{"compound": "bare monoclinic ZrO2(001)", "system": "ordered monolayer of the sulfonic acid C12H26O3S (R-SO3H → RSO3* + H*, R = dodecyl, H* on a surface anion), 3.73 molecules per nm², 1 per cell", "method": "r²SCAN+rVV10 on rev-vdW-DF2 geometries", "remark": "not checked against measurements; the surface may rebuild to a lower form", "energy of reaction per attached molecule starting from the unfunctionalised substrate and the gas (negative if downhill) [eV]": -3.99}
{"compound": "bare Ir(111)", "system": "ordered monolayer of the thiol C6H6S (R-SH → RS* + ½ H2, R = phenyl), 5.24 molecules per nm², 2 per cell", "method": "optB88-vdW on rev-vdW-DF2 geometries", "remark": "not checked against measurements; a thicker slab probably binds a little more strongly", "energy of reaction per attached molecule starting from the unfunctionalised substrate and the gas (negative if downhill) [eV]": -1.60}
{"compound": "α-Al2O3 (surface orientation (1-102), no adsorbates)", "system": "ordered monolayer of the phosphonic acid C8H19O3P (R-PO(OH)2 → RPO3H* + H*, R = octyl, H* on a surface anion), 4.11 molecules per nm², 1 per cell", "method": "optB88-vdW on rev-vdW-DF2 geometries", "remark": "not checked against measurements", "energy of reaction per attached molecule starting from the unfunctionalised substrate and the gas (negative if downhill) [eV]": -4.99}